Calculated properties

anisotropic Eliashberg theory in r2SCAN predicts that LaRu2Al2B (P4/mmm) has an anisotropic Migdal–Eliashberg critical temperature T_c calculated with r²SCAN of 0.0 K.
r2SCAN gives SrNbO3F (Cmc21) a magnetic moment of 0.00 μB per atom.
r2SCAN predicts that Mg2Pt4Si (I4/mmm, no. 139) has a r2SCAN resistivity of a square wire of width 8 nm at 300 K of 18.2 μΩ·cm.
PBEsol gives KAcO2 (P63/mmc, no. 194) a high-frequency dielectric constant ε_∞ of 3.66, a frequency of the softest optical mode at the Brillouin-zone center of 24 cm-1, a highest optical phonon frequency for q → 0 including the nonanalytic term of 452 cm-1 and a vibrational frequency of potassium moving in phase with its own copies of 116 cm-1.
scattering in proportion to the density of states in r2SCAN with spin-orbit coupling predicts that TlGaAs2 (Pmc21, no. 26) (temperature: 300, doping: 20) has a S (n-type, 10²⁰ cm⁻³, 300 K, τ ∝ 1/DOS) of 12 μV K⁻¹ and a thermoelectric power for 10²⁰ holes/cm³ at 300 K in the DOS scattering model of 17 μV K⁻¹.
r2SCAN predicts that Heusler MgNi2In has a r2SCAN resistivity of a square wire of width 8 nm at 300 K of 16.4 μΩ·cm.
HSE06+D3 predicts that PbHg2SeS2 (C2, no. 5) has a computed minimum vertical gap between the valence and conduction bands of 2.24 eV, a mass density of 8.38 g cm⁻³ and an energy above the lowest-energy combination of other phases of 26 meV atom⁻¹.
r2SCAN predicts that Ca5P8 (C2/m, no. 12) has an electron density-of-states effective mass of 1.25 m0, a minimum directional electron effective mass of 0.37 m0, a largest principal value of the conduction-band effective mass tensor of 2.89 m0, an energy separation to the next conduction band at the CBM of 0.66 eV, a m*_DOS,h of 1.44 m0 and a smallest principal effective mass of holes of 0.48 m0.
r2SCAN+rVV10 gives BaSn(BO3)2 (R-3) a computed bandgap energy of 4.62 eV.
r2SCAN+rVV10 gives Tl3VO4 (P-3) a mass density of 7.67 g cm⁻³, an energy above the lowest-energy combination of other phases of -29 meV atom⁻¹ and a cohesive energy per atom of 4.61 eV/atom.
r2SCAN gives ZrMoGa (I4/mmm, no. 139) a volume per atom of 17.8 Å³ per atom.
r2SCAN predicts that Ac3GaO6 (R-3, no. 148) (spin-restricted) has a computed minimum vertical gap between the valence and conduction bands of 3.50 eV.
r2SCAN+rVV10 predicts that Rb2Hg3Se4 (C222, no. 21) has a volume per atom of 30.1 Å³ per atom.
r2SCAN gives CaTi2N3 (Pmmn, no. 59) an E_f of -1.63 eV/atom.
r2SCAN gives CaRh6Si4 (P-6m2, no. 187) a mass density of 8.08 g cm⁻³, a cohesive energy per atom of 5.81 eV/atom and a D(E_F) of 0.317 per eV per atom.
HSE06 predicts that Li2PbSnF6 (R3m, no. 160) has a computed minimum vertical gap between the valence and conduction bands of 4.67 eV.
r2SCAN predicts that RePdP6 (C2/m, no. 12) has an E_f of -0.30 eV/atom.
HSE06 gives LiZnNb3O9 (Cc) a computed minimum vertical gap between the valence and conduction bands of 4.30 eV.
r2SCAN+rVV10 predicts that Cs2TeSeS (Cc, no. 9) has a mass density of 4.52 g cm⁻³, an energy above the lowest-energy combination of other phases of 3 meV atom⁻¹ and a cohesive energy per atom of 3.01 eV/atom.
r2SCAN+rVV10 predicts that YTl6H (P4/nmm, no. 129) has a volume per atom of 25.4 Å³ per atom.
HSE06 gives CaThF6 (P321, no. 150) a volume per atom of 13.3 Å³ per atom.
r2SCAN predicts that LuRu2Sb (Fm-3m, no. 225) has a mass density of 12.26 g cm⁻³, an energy above the lowest-energy combination of other phases of 68 meV atom⁻¹, a cohesive energy per atom of 5.40 eV/atom and a D(E_F) of 0.05 per eV per atom.
r2SCAN+rVV10, for the best-conducting or the mean polarisation gives Y3Ge2S3 (I4/mmm, no. 139) (remark: above a zero of ε1 at 2.20 eV that is too damped to count) a lowest plasmon energy ħω_p (highest-conductivity or averaged polarization) of 17.75 eV.
r2SCAN predicts that ScIrAl5 (P4/mmm, no. 123) has a volume per atom of 17.0 Å³ per atom.